{"compound": "C5H5Br3GaN", "space_group": "P21/c", "method": "PET-MAD-S 1.6+D3(BJ) (machine-learned potential)", "bulk modulus [GPa]": 9}